Simulation summary

r2SCAN+rVV10 predicts that initially bare Ru(10-10), after adsorbing 13.1 F per nm² (0.92 nm² cell) (remark: r2SCAN+rVV10's magnetism here may be an artefact) has a mean net atomic charge (Bader) of added F with 2 Ru neighbors of -0.60 e and a mean bonded F-Ru interatomic distance, added F attached to 2 Ru of 2.076 angstrom.